Calculated properties

Formula, Space group, Case, Method, Remark, Result
lithium arsenide(11-20) surface, P6/mmm, 9.0 Å film, r2SCAN+D3(BJ), -, E_vac − E_VBM 4.18 eV
TiReFeCo, P4mm, -, DFT-LDA, -, lowest zone-centre optic mode frequency (negative when imaginary) 155.8 1/cm
2H-silicon carbide, -, "neutral C interstitial, 36-atom cell, C-rich", GGA-PBEsol, -, defect formation energy 6.62 eV
K3AgSe2O8, P-3m1, -, r2SCAN meta-GGA, doubtful: it includes the strain energy of another functional's geometry, E_form -1.25 eV per atom
GeSi3O8, P-4, -, HSE06@PBE, -, theoretical largest energy gap near the Fermi level 7.113 eV; theoretical HOMO-LUMO energy gap ΔE_HL 7.113 eV
Sc2In4O9, Cm, -, r2SCAN meta-GGA, -, m_h* (harmonic average over directions) 1.247 m_0
Ni2Al5, R-3m, "(11-20) surface, 4.3 Å film", r2SCAN meta-GGA, -, E_vac − E_F 4.48 eV
CdHgBr4, C2/m, "two-dimensional structure, 2 layers", PBE+D3(BJ), -, cleavage energy E_cl 0.21 J m-2
Zr2TiN3, I4/mmm, "(001) surface, 13.5 Å film", PET-OMAD-S (machine-learned potential), -, specific surface energy 1.17 J m-2
CoIr3Ga12, Amm2, -, MACE-MPA-0 (machine-learned potential), -, Hill-averaged shear modulus G_H 50.47 GPa; Young's modulus (Voigt–Reuss–Hill average) 131.7 GPa; highest phonon frequency at q = 0 for the cell used in the calculation 285.4 1/cm; formation energy referenced to the P42/mnm phases of IrGa3 and CoGa3 -0.673 meV atom⁻¹; Voigt-Reuss-Hill Poisson ratio ν_VRH 0.305; longitudinal sound velocity v_l (polycrystalline) 4.526 km s⁻¹
γ-indium monoselenide, -, "two-dimensional structure, 2 layers", r2SCAN+D3(BJ), -, E_vac − E_VBM 5.91 eV
Na6PbO5, I4mm, "substitutional Cd on the Na site (4-fold site), 16.7% Cd", WC, -, theoretical largest energy gap near the Fermi level 0.851 eV; theoretical HOMO-LUMO energy gap ΔE_HL 0.000 eV
HgZnSeTe(11-20) surface, R3m, 4.2 Å film, GGA-PBE, doubtful: it includes the strain energy of another functional's geometry, specific surface energy 0.14 J m-2
YAlO3, R-3c, "(11-20) surface, 5.3 Å film", GGA-PBE, -, E_vac − E_VBM 6.23 eV
VCo3N, P4/mmm, -, optB88-vdW, -, net magnetic moment μ 0.47 μ_B/atom
Bi2Sb2SeTe5, Pm, -, DFT-LDA, doubtful: it includes the strain energy of another functional's geometry, E_form -0.17 eV per atom